monoclinic LiZr2N3 in No. 12 by r²SCAN -> effective static dielectric constant seen by a point charge 116.7
Na3AlTe3 in Cmce by r²SCAN+rVV10 -> effective static dielectric constant seen by a point charge 8.2